Within harmonic transition-state theory on r²SCAN+rVV10//rev-vdW-DF2, the reaction SiHCl3* → SiHCl2* + Cl* on Ru/Si-terminated CsCl-type RuSi(110) precovered with 3.1 PF3 per nm² (0.97 nm² cell) (remark: the same calculation in rev-vdW-DF2 missed its lab check on clean surfaces' barriers; the path may rise further; only an estimate, as no saddle converged) is found to have a log10 k_f(200 °C) in s⁻¹ of 7.7, a log10 k_f(300 °C) in s⁻¹ of 8.4, a log10 k_f(400 °C) in s⁻¹ of 8.8, a log₁₀(k_−1/s⁻¹), reverse step, per site with θ = 1 for each reacting adsorbate, T = 300 °C of 2.4 and a log10 γ (reaction probability per gas-phase collision with the surface, no blocking by the layer, 300 °C) of -3.5. Within rev-vdW-DF2, Al(CH3)2Cl on Al/Sc-terminated Al3Sc(111) with 7.7 preadsorbed Br atoms/nm² (1.16 nm² surface supercell) is found to have an intramolecular Al–C bond length of the adsorbed species of 1.96 Å and an intramolecular Al–Cl bond length of the adsorbed species of 2.15 Å. Within HSE, hydrogen in an interstitial position (H_i) in cubic cadmium telluride (net magnetization 1 μB (q = 0), 0 μB (q = -1)) (remark: one charge is never the lowest (negative U)) is found to have a configuration-coordinate difference ΔQ between the q = 0 and q = -1 equilibrium geometries of 17.60 amu^½ Å and a max. atomic displacement, 0/-1 of 2.52 Å. Lithium replacing titanium (Li_Ti) in orthorhombic TiSi2 (titanium disilicide) (Cmcm) (chemical potentials bounded by the elemental phases or spontaneous vacancy formation, competing compounds not considered) was studied in optB86b-vdW on r²SCAN geometries (remark: not checked against measurements), where its dissolution energy of Li from bulk Li (Ti-rich) equals 2.12 eV and its dissolution energy of Li from bulk Li (Si-rich) equals 0.42 eV. Within PBEsol on HSE06 geometries, rhodium replacing germanium (Rh_Ge) in rutile germanium dioxide (P4_2/mnm) (charge 0, spin 1/2, about D2h symmetry, nucleus: Ge with 6 O at 1.86 to 1.92 Å, 2.9 Å from the atom with the most spin, mean of 2 alike) is found to have a C_Q(⁷³Ge) of -19.8 MHz and a spin-up minus spin-down electron count in the atom's Voronoi cell of -0.001 electrons. Within ωB97M-V//ωB97X-D3(BJ), the gas-phase dissociative ionization e⁻ + Mg(EtCp)(OH) → Mg(EtCp)⁺ + OH + 2 e⁻ (remark: not checked against measurements) is found to have a thermodynamic threshold energy at 0 K of 11.01 eV. diamond (Fd-3m) with 0.781% of the C atoms replaced by Sb (1.4×10²¹ cm⁻³) (periodic dopants in charge state q = 0, undoped lattice parameters from r2SCAN, w/o SOC) was studied in TASK on r²SCAN geometries (remark: not checked against measurements), where its E_F − E_C (undoped host with the same number of electrons in jellium) equals 0.284 eV. An F atom (in F5W; bonded to W, and to Zn of the surface) of the adsorbed product of the step WF6 → WF5* + F* on bare w-ZnO(10-10) (adsorbed at a surface density of 0.75 × 10¹⁴ per cm²) was studied in PBEsol ΔSCF on r²SCAN+rVV10 geometries (remark: not checked against measurements; the product may have lower forms; less sure, as electrons probably drifted into a level that the hole pulls down), where its F 1s BE shift (reference: F attached to W in WF6 vapor) equals -2.30 eV. Within r²SCAN, C_Si at the Si core of the basal-plane 30° Shockley partial dislocation in hexagonal SiC (silicon carbide) (P6_3mc) (4H polytype, Burgers vector 1/3⟨1-100⟩, line along ⟨11-20⟩, glide plane (0001), core structure: glide set, with its core atoms paired along the line, one defect per 12.3 Å of line) is found to have a distance between C and its closest neighboring atom at the core, charge 0 of 1.61 Å, a Loewdin partial charge of the carbon atom at the dislocation core, for overall defect charge 0 of -0.14 e, a distance r from the core center, most stable site, charge state 0 of 0.5 Å and a ΔV/V (Voronoi) of its most favorable site in the clean core (q = 0) of 11.6 %. An ordered monolayer of the phosphonic acid C11H26NO3P (R-PO(OH)2 → RPO3H* + H*, R = 11-aminoundecyl, H* on a surface anion) on clean AlN(10-10) was studied in optB88-vdW on rev-vdW-DF2 geometries (remark: not checked against measurements; a small difference, which magnifies errors; at one density or more, protons moved, so the layer isn't quite the equation's product), where its grafting energy per additional molecule between grafting densities of 2.59 and 3.24 nm⁻² (negative = favourable) equals -8.2 eV. polar orthorhombic (Pca21) ZrO2 with Sr on 6.25% of the cation sites and Nb on 12.5% of the cation sites (stress-free, single Zr26Nb4Sr2O64 special quasirandom structure, lowest-barrier path found without constraints for polarization reversal in 32 formula units) was studied in r²SCAN+rVV10, where its V_TS per cation equals 34.35 Å³ and its calculated band gap E_g (at the transition state) equals 3.53 eV. the conversion of adsorbed Ti(CH3)Cl3 and adsorbed SiCl3 into adsorbed Ti(CH3)Cl2 and adsorbed SiCl4 on Si/Ti-terminated Ti5Si3(0001) was studied in r²SCAN+rVV10//rev-vdW-DF2 (remark: this method puts whole depositions too far uphill; run without spin, with rev-vdW-DF2's change with spin added; the program warned about an electronic state), where its reaction energy with each species adsorbed separately equals 0.64 eV. Within B3LYP-D4/C-PCM, the first transition structure for aqueous F⁻ scission of the Si-Si bond of the silicon cluster model Si(OH)3-Si(SiH3)3 (3 further explicit waters, etchant at 1 mol/L, associative path; at this point: Si-F forms) is found to have a Si–Si(leaving group) distance of 2.340 Å, an imaginary frequency magnitude of 139 cm-1, a length of the partially formed Si-F bond of 2.188 Å and an angle θ between the incipient bond and the bond to the leaving group (LG) of 77 °. Zinc in an interstitial position (Zn_i) in magnesium aluminate spinel (Fd-3m) (each chemical potential set to the energy per atom of the pure element) was studied in r²SCAN with HSE06 band edges (remark: a lower state may be missing; not checked against measurements), where its formation energy with the Fermi level at midgap equals 3.79 eV and its energetically most favorable charge state, Fermi level halfway between VBM and CBM equals 2 e. Silicon replacing gallium (Si_Ga) in zinc-blende gallium phosphide (F-43m) (+1 charge state, T_d symmetry) was studied in HSE06 at r²SCAN's lattice, where its average Si–P bond length (4 bonds of the defect Si, 64-site supercell, single k-point) equals 2.282 Å. Within binary-encounter-Bethe (BEB) theory on G0W0 levels//ωB97X-D3(BJ), gaseous C2H5 (name: ethyl radical) (remark: not checked against measurements) is found to have a Maxwellian-averaged ionization rate coefficient at an electron temperature of 2 eV of 1.8e-16 m³/s, a Maxwellian-averaged ionization rate coefficient at an electron temperature of 3 eV of 1.3e-15 m³/s, a Maxwellian-averaged ionization rate coefficient at an electron temperature of 5 eV of 7.9e-15 m³/s and a Maxwellian-averaged ionization rate coefficient at an electron temperature of 10 eV of 4.2e-14 m³/s. Within r²SCAN+rVV10, the reaction O-H* + Sb(OEt)3 → O-Sb(OEt)2* + EtOH (first ligand exchange) on hydroxylated α-Al2O3(0001), with 15.3 bridging OH per nm² (1.37 nm² cell) is found to have a ZPE(TS) − ZPE(adsorbed state) of -0.09 eV, a zero-point energy correction to the transition-state energy relative to the separated reactants of -0.09 eV, a ZPE correction to the adsorption energy of the unreacted adsorbed state of 0.00 eV and a zero-point energy correction to the reaction energy from the separated reactants to the separated products of -0.02 eV. Calcium replacing gallium (Ca_Ga) in monoclinic GaAl7N8 (Cm) (alloy with ordered site occupancies) was studied in r²SCAN, where its calcium Bader net charge at a total defect charge of -1 equals 1.41 e. a near-interface Si dangling bond backed by three Si, HfSiO4 on Si(001) (0.6 Å into the Si from interface 1, the upper (001) face of Si against HfSiO4, total charge 0, reaction: Si-H → bare Si + H on a nearby anion) was studied in r²SCAN (remark: one path at one site in one model; the same calculation in HSE06 missed its lab check), where its forward reaction barrier equals 1.90 eV. Within r²SCAN+rVV10, an orthorhombic (Pca2_1) Hf0.5Zr0.5O2(001) ferroelectric capacitor with Ti-terminated TiN(111) electrodes at zero bias (8 cation planes thick, ordered alloy, rock-salt TiN strained to fit the film, abrupt single-domain model, polarization counted from cubic fluorite, with 1/2 O removed and 1/2 F added for each outermost cation at its top interface, polarized away from the top interface, at the interface that the polarization points toward) (remark: not checked against measurements; the film became distorted at an interface; the film reconstructed here) is found to have an interfacial Zr–Ti contact density (Zr in the film, Ti in the electrode) of 12.6 per nm², a minimum distance between Zr in the film and Ti in the electrode of 2.86 Å and an average Zr(film)–Ti(electrode) bond length of 3.31 Å. An O atom (neighbours Zn at 1.91 Å (which has 4 O), Zn at 2.00 Å (4 O), Zn at 2.01 Å (4 O), In at 2.13 Å (4 O); 2.89 Å from the defect) at an O vacancy (charge 0; the missing O was bonded to 1 In and 2 Zn; nearest metals Zn at 1.4 Å, Zn at 1.7 Å, In at 1.9 Å, Zn at 3.4 Å and Zn at 3.5 Å) in amorphous In-Zn-O with In:Zn = 1:1 (spectral broadening 1 eV, measured ZnO peak used as the energy calibration standard) was studied in r²SCAN with a full core hole (remark: not checked against measurements; a learned potential made the glass), where its absolute height of the 1st of 2 peaks in the oxygen K-edge absorption spectrum equals 1.03 Mb and its O K-edge XAS intensity at the top of peak 2 of 2 (as a cross section) equals 1.01 Mb. Within r²SCAN+rVV10, manganese substituting for nickel at the coincidence interface of NiAl(110) with two graphene layers (interfacial area of 1.04 nm² per solute, 9:20 surface-cell matching, rotated 30°, strains of 0.8% and -1.2% applied to the graphene) (remark: not checked against measurements; an idealized interface, with no sites tried inside the graphene) is found to have an energy of the solute at its most stable segregation site minus that on a substitutional site in bulk NiAl of -0.65 eV. gaseous Si(OH)2 (name: dihydroxosilicon) was studied in binary-encounter-Bethe (BEB) theory on G0W0 levels//ωB97X-D3(BJ) (remark: this method missed its lab check), where its σ_max (total electron-impact ionization) equals 7.09 Å². Within r²SCAN+rVV10, the band of the C-H stretch of CH2 bonded to C and N (mixed with the antisymmetric C-H stretch of CH2 bonded to two C; the highest in wavenumber of 3 such; one mode per cell) at the reacting site after the step O-H* + SiMe3(NC4H8) → O-SiMe2(NC4H8)* + CH4 on OH-terminated α-cristobalite SiO2(101) with 4.9 single Si-OH groups per nm² (1.6 nm² supercell) (remark: not checked against measurements; the product may have lower forms) is found to have an infrared intensity per cell for polarization perpendicular to the surface of 7.7 km/mol. Within r²SCAN+rVV10//rev-vdW-DF2, SiH2I2* scission to SiH2I* + I* on Si-terminated IrSi (011) (axis convention b < a < c) precovered by 5.1 F nm⁻² (1.57 nm² surface supercell) (remark: not checked against measurements; it may split as it lands; a bond is so stretched that an adsorbate may be little more than its pieces; an adsorbed state may be short-lived) is found to have a reaction energy with each species adsorbed separately of -2.26 eV. An O atom (bonded to 4 In; 3.90 Å from the defect) at an O vacancy (charge 0; the missing O was bonded to 4 In; nearest metals In at 1.5 Å, In at 2.2 Å, In at 2.2 Å, In at 2.5 Å and In at 3.7 Å) in amorphous In-Ga oxide (In:Ga = 3:1) was studied in HSE06 on r²SCAN geometries (remark: such values missed their lab check; a learned potential made the glass), where its ¹⁷O C_Q equals 1.93 MHz. N on O's site with added H (charge +5; spin moment 1 μB; 0.9 Å into the amorphous InGaZnO4 from the interface; nearest its centre are Zn at 1.9 Å, O at 2.2 Å and Ga at 2.4 Å) in a stack of SiO2 on InGaZnO4 (both amorphous, model 2) was studied in PBEsol on HSE06 geometries (remark: atoms' shifts narrowly missed their lab check; one small model of the interface; includes a wider rearrangement of the stack; an unsure alignment; atoms move off their sites), where its defect-induced Zn 2p BE shift in the initial-state approximation (one atom, 1.9 Å from the defect center) equals 1.35 eV, its defect-induced O 1s BE shift in the initial-state approximation (one atom, 2.2 Å from the defect center) equals 2.79 eV, its defect-induced Ga 2p BE shift in the initial-state approximation (one atom, 2.4 Å from the defect center) equals 1.30 eV, its defect-induced O 1s BE shift in the initial-state approximation (one atom, 2.6 Å from the defect center) equals 2.20 eV, its defect-induced Si 2p BE shift in the initial-state approximation (one atom, 2.8 Å from the defect center) equals 1.29 eV and its defect-induced O 1s BE shift in the initial-state approximation (one atom, 2.9 Å from the defect center) equals 3.36 eV. layered hexagonal AlN co-doped with 16.7 cat% Zn and 16.7 cat% Si, held flat (pinned to the wurtzite polymorph's (0001) surface mesh, biaxial in-plane strain of +1%, cation disorder from a single Al32Zn8Si8N48 SQS) was studied in DFT-LDA (remark: not checked against measurements), where its unit-cell parameter a equals 3.110 Å and its unit-cell parameter c equals 4.438 Å. A chromium–gold defect pair (Cr_i–Au_Si) in silicon-I (charge +1, spin 1, about C3v symmetry, nucleus: Si with 3 Si at 2.33 Å and 1 Au at 2.36 Å, 4.95 Å from the atom with the most spin) was studied in r²SCAN on HSE06 geometries (remark: may be spin-contaminated; the isotropic part lacks core polarization), where its ²⁹Si isotropic hf coupling (A_xx + A_yy + A_zz)/3 equals 12.2 MHz and its b(²⁹Si) (A∥ = a + 2b) equals 8.98 MHz. An N atom (in a molecule with no bond to the surface; bonded to 2 C and Zr; accepting an H bond from N; one of 3 alike) of intact adsorbed ZrCp(NMe2)3 on β-Si3N4(0001) termination carrying 6.0 NH2 + 6.0 NH per nm² (adsorbed at a surface density of 0.67 × 10¹⁴ per cm²) was studied in r²SCAN on r²SCAN+rVV10 geometries, where its initial-state Bader charge of N (no core hole) equals -1.29 e, its Bader charge of N with the core hole (hole charge included) equals -1.21 e and its Bader electrons gained by the adsorbate upon core-hole creation (overestimates the charge transfer) equals 0.06. An O atom (neighbours Ga at 1.82 Å (which has 4 O), In at 2.11 Å (5 O), In at 2.18 Å (5 O); 3.09 Å from the defect) at an O vacancy (charge 0; the missing O was bonded to 2 In and 1 Ga; nearest metals Zn at 1.5 Å, Ga at 1.8 Å, In at 2.2 Å, In at 2.4 Å and In at 3.7 Å) in amorphous In-Ga-Zn oxide (In:Ga:Zn = 1:2:1) was studied in LAK with a full core hole on r²SCAN geometries (remark: such values missed their lab check; a learned potential made the glass), where its defect-induced shift of the same atom's O K-edge onset equals 0.05 eV and its O K-edge NEXAFS centroid shift referenced to the same atom without the defect equals 0.03 eV. the loss of one H atom from adsorbed CH2CCHCCH to the Ir(100) surface, leaving CHCCHCCH* and H* was studied in r²SCAN+rVV10//rev-vdW-DF2 (remark: the same calculation in rev-vdW-DF2 missed its lab check), where its reaction barrier measured from the adsorbed reactant equals 0.54 eV and its apparent activation barrier, referenced to the gas-phase reactant equals -5.88 eV.